First-principles data

[DFT (r2SCAN)] CuGa2 [Fm-3m]: incompressibility = 92 GPa
[DFT (r2SCAN)] LaCo14B2 [I4/mmm] (remark: the magnetic order is undecided): net magnetization = 0.00 Bohr magnetons per atom